formula & system & functional & remark & result \\
\hline
Al$_{2}$O$_{3}$/GaN(0001) & Al atom (bonded to 4 O at 1.73 to 1.82 Å; 4.1 Å from the defect's centre; 4.6 Å into the amorphous Al2O3 from the interface at the Ga face (0001) of GaN) at interstitial H (charge -1; 3.3 Å into the amorphous Al2O3 from the interface at the Ga face (0001) of GaN) in a stack & HSE06 ΔSCF & atoms' shifts narrowly missed their lab check; one small model of the interface; the glass has partly ordered; includes a wider rearrangement of the stack; the frozen core made Al's shifts 12% off in test molecules & Al 2p binding energy shift relative to the average inside the defect-free amorphous Al$_{2}$O$_{3}$ -0.19 eV \\
pseudomorphic Al$_{0.25}$Ga$_{0.75}$As/GaAs(001) & Al atom (bonded to 1 Ga at 2.39 Å and 3 As at 2.46 to 2.47 Å; bonded to the added Ga; 3.5 Å into the Al0.25Ga0.75As from the interface) at Ga on As's site (charge -2; 5.0 Å into the Al0.25Ga0.75As from the interface) in a stack & PBEsol ΔSCF on HSE06 geometries & atoms' shifts narrowly missed their lab check; one small model of the interface; the alloy is an ordered stand-in; the frozen core made Al's shifts 12% off in test molecules & Al 2p chemical shift relative to the same atom in the absence of the defect -1.13 eV; contribution of initial-state effects to the aluminum 2p XPS shift compared with the same atom without the defect -1.09 eV; core-hole screening contribution to the Al 2p shift with respect to the same atom in the absence of the defect -0.04 eV \\
cubic aluminium arsenide & Sc$_{\mathrm{Al}}$ center, charge 0, atom: Al with 4 As at 2.45 to 2.46 Å, 4.1 Å from the defect & r2SCAN ΔSCF & such values missed their lab check, which had only other elements; one k-point can split like atoms by about 0.3 eV & Al 2p core-level shift relative to the perfect crystal 0.01 eV; initial-state term of ΔE$_{B}$(Al 2p) (defective minus perfect crystal) 0.02 eV; ΔE$_{B}$(Al 2p) due to final-state effects (vs. the pristine host) -0.01 eV \\
Al$_{2}$O$_{3}$ on In$_{0.5}$Ga$_{0.5}$As(001) with As termination & Al atom (bonded to 5 O at 1.84 to 2.12 Å and 1 As at 2.73 Å; bonded to the added O; 1.4 Å into the amorphous Al2O3 from the interface) at an As dangling bond (backed by one Al, one Ga and one In) with added OH (charge -1; spin moment 1 μB; 0.1 Å into the In0.5Ga0.5As from the interface) in a stack & r2SCAN ΔSCF on HSE06 geometries & atoms' shifts narrowly missed their lab check; one small model of the interface; the alloy is an ordered stand-in; the mean of any spin-split line; the passivant doesn't stay bonded at the defect; the defect has rebonded away from its first site; the frozen core made Al's shifts 12% off in test molecules & Al 2p chemical shift relative to the same atom in the absence of the defect -0.47 eV \\
ZrO$_{2}$ on Al$_{2}$O$_{3}$ (both amorphous) & Al atom (bonded to 4 O at 1.84 to 1.87 Å; 1.7 Å from the defect's centre; 2.7 Å into the amorphous Al2O3 from the interface) at an O vacancy (charge 0; 1.1 Å into the amorphous Al2O3 from the interface) in a stack & PBEsol ΔSCF on HSE06 geometries & atoms' shifts narrowly missed their lab check; one small model of the interface; the frozen core made Al's shifts 12% off in test molecules & Al 2p chemical shift relative to the same atom in the absence of the defect -0.83 eV; contribution of initial-state effects to the aluminum 2p XPS shift compared with the same atom without the defect -0.25 eV; core-hole screening contribution to the Al 2p shift with respect to the same atom in the absence of the defect -0.58 eV \\